{"compound": "vanadium ruthenium gallium boride V2Ru5GaB2", "space_group": "P4/mbm", "system": "99Ru nuclear gamma resonance (NGR) spectrum", "method": "DFT-r2SCAN", "site-averaged isomer shift δIS (rel. to Ru metal) [mm/s]": -0.20}